formula; system; theory; result
wz-GaN with a cation-site Sc concentration of 33.3%; stress-free, single Ga32Sc16N48 special quasirandom structure, collective polarization reversal through the hexagonal-BN-like intermediate; PBEsol; half of the polarisation reversal 2P_s along the c-axis 116.8 μC cm⁻²
wurtzite ZnO with Mg on 50% of the cation sites; (0001) film at -1% biaxial strain, one quasi-random Zn24Mg24O48 cell, uniform polarization reversal through the layered hexagonal structure; r2SCAN+rVV10; "half of the polarisation reversal 2P_s along the c-axis 85.3 μC cm⁻²; mean anion displacement between the two polarization states, relative to the cations 1.247 Å; effective charge per anion over the polarisation reversal path -1.98 e"
wz-Al0.75Sc0.25N with a cation-site Y concentration of 8.33%; biaxially strained (+1%) (0001) film, single Al32Sc12Y4N48 SQS, coherent polarization reversal through the layered hexagonal phase; PBEsol; half of the polarisation reversal 2P_s along the c-axis 99.9 μC cm⁻²
wurtzite AlN with Gd on 33.3% of the cation sites; (0001) film at +3% biaxial strain, one quasi-random Al32Gd16N48 cell, uniform polarization reversal through the layered hexagonal structure; PBEsol; half of the polarisation reversal 2P_s along the c-axis 90.4 μC cm⁻²
GaN in the wurtzite structure; stress-free, uniform polarization reversal through the layered hexagonal structure; r²SCAN; half of the polarisation reversal 2P_s along the c-axis 133.5 μC cm⁻²
wz-Al0.75Sc0.25N with a cation-site Ga concentration of 50%; stress-free, single Ga24Sc12Al12N48 special quasirandom structure, collective polarization reversal through the hexagonal-BN-like intermediate; LDA; half of the polarisation reversal 2P_s along the c-axis 122.9 μC cm⁻²
wz-AlN with a cation-site Y concentration of 4.17%; stress-free, single Al46Y2N48 special quasirandom structure, collective polarization reversal through the hexagonal-BN-like intermediate; PBEsol; half of the polarisation reversal 2P_s along the c-axis 130.4 μC cm⁻²
wz-AlN with a cation-site Sc concentration of 8.33%; biaxially strained (+2%) (0001) film, single Al44Sc4N48 SQS, coherent polarization reversal through the layered hexagonal phase; r²SCAN; half of the polarisation reversal 2P_s along the c-axis 119.2 μC cm⁻²
wz-ZnO with a cation-site Mg concentration of 50%; stress-free, single Zn24Mg24O48 special quasirandom structure, collective polarization reversal through the hexagonal-BN-like intermediate; PBEsol; half of the polarisation reversal 2P_s along the c-axis 80.6 μC cm⁻²
wz-AlN with a cation-site Sc concentration of 41.7%; biaxially strained (-1%) (0001) film, single Al28Sc20N48 SQS, coherent polarization reversal through the layered hexagonal phase; r2SCAN+rVV10; "half of the polarisation reversal 2P_s along the c-axis 110.2 μC cm⁻²; mean anion displacement between the two polarization states, relative to the cations 1.075 Å; effective charge per anion over the polarisation reversal path -3.01 e"
wurtzite AlN with B on 4.17% of the cation sites; (0001) film at +2% biaxial strain, one quasi-random Al46B2N48 cell, uniform polarization reversal through the layered hexagonal structure; r²SCAN; half of the polarisation reversal 2P_s along the c-axis 127.8 μC cm⁻²